trigonal Al2Ga2NAs3 (#156); HSE06; computed band gap: 0.00 eV
tetragonal Ta2Ir12AlGa (#139); PBEsol; density of states within about 0.4 eV of the Fermi level: 0.732 states/eV per atom